Computed values

We ran DFT (PBEsol) on In substituting for Sn in tetragonal silver tin antimonide Ag₆SnSb (No. 123) (1 out of 4) (remark: doubtful) and found that its substitution energy E_sub is -0.05 eV.
We ran SevenNet-l3i5 (machine-learned potential) on Mg substituting for In (site 2 of 5) in monoclinic GaIn₅P₃As₃ (No. 6) (1 out of 10) and found that its substitution energy E_sub is -0.58 eV.
We ran PET-OMAD-S (machine-learned potential) on Hg substituting for In in orthorhombic intermetallic Y₅InGa₂ (No. 69) (1 out of 4) and found that its substitution energy E_sub is 0.10 eV.
When Br substituting for O in monoclinic La₂C₂N₄O (No. 15) (1 out of 6) is calculated with vdW-DF-C09 (remark: doubtful: it includes the strain energy of another functional's geometry), the substitution energy E_sub is 5.56 eV.
When Lu substituting for Hf (15-fold site) in triclinic hafnium titanium palladium arsenide Hf₂TiPd₄As₄ (No. 1) (1 out of 6) is calculated with optB86b-vdW (remark: doubtful: it includes the strain energy of another functional's geometry), the substitution energy E_sub is -0.45 eV.
We ran vdW-DF3-opt1 on Sb substituting for Si (site 3 of 5) in VCoNi3Si7 (Amm2) (1 in 14) (remark: doubtful: it includes the strain energy of another functional's geometry) and found that its substitution energy E_sub is 1.75 eV.
We ran rVV10 on Mo substituting for W (site 1 of 2) in monoclinic tungsten vanadium tin sulfide W₂VSnS₈ (No. 8) (1 out of 4) and found that its substitution energy E_sub is -0.22 eV.
We ran TPSS on Se substituting for N in TiZrCN (R3m) (1 in 7) (remark: doubtful: it includes the strain energy of another functional's geometry) and found that its substitution energy E_sub is 3.33 eV.